- diamond-cubic Ge, substitutional zirconium atom, in its lowest form at each charge: HSE06 lowest principal value of the force dipole tensor at defect charge q = 0 (positive when it dilates the crystal) -7.5 eV, intermediate eigenvalue of the elastic dipole tensor in charge state 0 (positive for lattice expansion) 7.5 eV, largest eigenvalue of the defect force-dipole tensor at charge 0 (positive when the defect expands the lattice) 7.5 eV
- gaseous AsH2, name: arsenic dihydride: B2GP-PLYP-D3(BJ)//ωB97X-D3(BJ) adiabatic ionization energy (AIE) 9.35 eV
- surface reaction SiH2CH3* → CH3* + SiH2* on the Si termination of HfSi(210) indexed with b < c < a: RPBE//rev-vdW-DF2 (remark: the barrier may be far too high, as the path may not begin at the reactant's lowest pose) ETS − EIS, with the adsorbed reactant as initial state 1.37 eV
- bare MgO (100) substrate, intact adsorbed SiMe3Cl, coverage 0.71 per nm²: r2SCAN on r2SCAN+rVV10 geometries (remark: at best metastable, as a reacted form is lower) E_vac(with adsorbate) − E_vac(without adsorbate) -0.40 eV
- wurtzite GaN (P63mc, no. 186), potassium substitutional on gallium, charge -2, no free-carrier scattering, 1e20 defects/cm³: r2SCAN + T-matrix and Boltzmann transport (remark: this method missed its lab check on dopants that give free carriers; the defect's scattering is probably a little low) mean phonon scattering rate at 1 THz due solely to defect-induced IFC changes 0.35 ns⁻¹, mean phonon scattering rate at 1.5 THz due solely to defect-induced IFC changes 2.3 ns⁻¹, mean phonon scattering rate at 2 THz due solely to defect-induced IFC changes 17 ns⁻¹, mean phonon scattering rate at 3 THz due solely to defect-induced IFC changes 150 ns⁻¹, mean phonon scattering rate at 4 THz due solely to defect-induced IFC changes 79 ns⁻¹, mean phonon scattering rate at 6 THz due solely to defect-induced IFC changes 73 ns⁻¹
- MeCHO adsorbed on amorphous Si3N4 with 4.3 NH2 and 4.3 NH per nm², coverage 0.86 per nm², intact: ωB97M-V//r2SCAN+rVV10 (remark: not checked against measurements; one small patch, and a learned potential made the glass; the surface is metastable, as it has a lower form; at best metastable, as a reacted form is lower in r2SCAN+rVV10) adsorption energy (negative if bound) -0.77 eV
- Co(CO)3(NO)/Al(N(CH3)2)3/H2 thermal ALD process for CoAl on Al/Co-terminated CoAl(110), doses: 10 Pa for 2 s then 100 Pa for 10 s then 100 Pa for 10 s, with 5 s purges: a mean-field microkinetic model on optB88-vdW//rev-vdW-DF2 (worse than guessing on published processes) (remark: this model missed its lab check; growth from the precursor alone may be false; the model has no sink for the precursor's carbon, so any that stays limits growth; saturation is unsure, as dense layers rebuild the surface; self-limited growth, off the film's composition, with solid Al2O3 favoured; not yet steady) net Al loading per cycle at T = 300 °C 0.00 atoms/nm², net Co loading per cycle at T = 300 °C 0.43 atoms/nm²
- polar orthorhombic (Pca21) HfO2 with Sc on 6.25% of the cation sites and compensating vacancies on 1.56% of the O sites, (111) film at -3% biaxial strain, one quasi-random Hf30Sc2O63 cell: PBEsol (remark: not checked against measurements) cell length a 5.151 Å, b-axis lattice parameter 4.963 Å, c-axis lattice parameter 5.017 Å
- rutile cell of 16 TiO2 formula units with 2 Ti replaced with Al and 1 O atom removed, lowest arrangement found, (100) film at 0% biaxial strain, space group Fmm2: DD-PBE0 on r2SCAN+rVV10 geometries (remark: not checked against measurements; functionals give different space groups) theoretical electronic band gap 3.3 eV
- amorphous-phase InGaZnO4, O atom (bonded to 3 In; 3.19 Å from the defect) at interstitial H (charge -1; as a hydroxyl; nearest metals Zn at 2.6 Å, Ga at 2.7 Å, In at 2.7 Å, Zn at 2.8 Å and Ga at 2.8 Å): r2SCAN (remark: not checked against measurements; a learned potential made the glass; metals trap two of the electrons, and in HSE06 such forms are almost never as stable as charge +1; without the cell's charged background, about 0.2 eV higher per unit of positive charge; with the core hole its sign may differ) initial-state O 1s core-level binding energy shift relative to the O average in the defect-free film 0.03 eV, O 1s binding energy shift in the initial-state approximation, relative to the same atom without the defect -0.11 eV
- amorphous 2:2:1 indium-gallium-zinc oxide, Ga atom (with a share of the trapped electrons; neighbours O at 1.87, 1.89 and 1.90 Å; nearest metal In at 2.57 Å; 3.64 Å from the defect) at interstitial H (charge -1; as a hydroxyl; nearest metals Ga at 2.3 Å, In at 2.7 Å, Ga at 2.9 Å, In at 2.9 Å and Ga at 2.9 Å): r2SCAN (remark: a learned potential made the glass; metals trap two of the electrons, and in HSE06 such forms are almost never as stable as charge +1) sphere-projected s population difference for the same atom (defective minus defect-free) 0.12
- isolated Cl adatom on an unsupported GaSe monolayer: r2SCAN+rVV10 (remark: not checked against measurements) defect formation energy in the neutral charge state, with the chemical potential set by Cl2 gas 0.10 eV
- B4 ZnO, complex of a missing zinc atom and a missing oxygen atom, in its lowest form at each charge: HSEsol (remark: not checked against measurements) algebraically smallest eigenvalue of Pij, the elastic dipole tensor, in the +2 charge state with EF at the valence-band edge (positive if the crystal expands) 11.0 eV, intermediate principal value of the elastic dipole tensor (positive = expansive) for charge state +2, Fermi level at the VBM 15.0 eV, P_max(q = +2, EF = E_VBM), largest eigenvalue of the elastic dipole tensor (positive = expansion) 15.8 eV
- the aqueous cleavage of the Si-C bond of Si(OH)3-CH2SiH3 (a cluster model of SiC or SiCO) by F⁻, no further explicit waters, etchant at 1 mol/L, associative path: DLPNO-CCSD(T)/CBS//B3LYP-D4 plus ωB97M-V/SMD solvation (remark: this method missed its lab check; with so few waters the separated reactants lie too high, so the etchant seems too reactive) complexation free energy at 25 °C (reactant complex minus separated reactants) -35.3 kJ mol⁻¹, ΔG of TS1 for Si-F bond formation at 25 °C with respect to the separate reactants -10.9 kJ mol⁻¹, G_rel of the intermediate (adduct, 25 °C, separated reactants as reference) -35.8 kJ mol⁻¹, ΔG(isolated reactants → transition state 2) for Si–C cleavage accompanied by H transfer at 25 °C 45.8 kJ mol⁻¹, free energy of the product complex with respect to the isolated reactants at 25 °C -115.6 kJ mol⁻¹
- gas-phase dissociative electron attachment e⁻ + Ta(NtBu)(NEtMe) → Ta(NtBu)⁻ + NEtMe: ωB97M-V//ωB97X-D3(BJ) (remark: not checked against measurements) thermochemical threshold at 0 K 3.25 eV
- ZnS (P63mc, no. 186), extrinsic stacking fault (ESF) on (0001): HSE06 on r2SCAN geometries electron potential energy discontinuity at the fault, positive if higher on the cation-face side -0.042 eV